{"formula": "zinc-blende ZnS", "sg": "F-43m", "case": "Mo on Zn's site", "xc": "HSE06", "minimum Mo–S interatomic distance in charge state +2 [Å]": 2.31, "molybdenum displacement from the lattice site in the +2 charge state [Å]": 0.06, "minimum Mo–S interatomic distance in charge state +1 [Å]": 2.36, "molybdenum displacement from the lattice site in the +1 charge state [Å]": 0.12, "minimum Mo–S interatomic distance in charge state -1 [Å]": 2.45, "molybdenum displacement from the lattice site in the -1 charge state [Å]": 0.16}